Computed values

Au on Si's site next to C on Si's site in diamond cubic Si (space group Fd-3m) (charge 0, spin 1/2, about Cs symmetry, nucleus: Au with 1 C at 2.23 Å and 3 Si at 2.47 to 2.52 Å, part of the defect, 2.52 Å from the atom with the most spin) was studied in r2SCAN on HSE06 geometries, where its integrated spin magnetization in the atom's Voronoi volume equals 0.169 electrons.
A F_{O} center in monoclinic hafnia (charge 0, spin 1/2, on the O site with 3 Hf at a mean 2.08 Å, about C1 symmetry, nucleus: Hf with 7 O at 2.06 to 2.28 Å, 3.27 Å from the atom with the most spin) was studied in DD-PBE0 on HSE06 geometries, where its integrated spin magnetization in the atom's Voronoi volume equals 0.085 electrons.
Within r2SCAN on HSE06 geometries, B_{Si}–O_{C} in 4H-silicon carbide (4H polytype, charge 0, spin 1/2, on the hexagonal site of C and the quasi-cubic site of Si, about Cs symmetry, nucleus: Si with 4 C at 1.88 to 1.90 Å, 3.06 Å from the atom with the most spin, mean of 2 alike) is found to have an integrated spin magnetization in the atom's Voronoi volume of 0.022 electrons.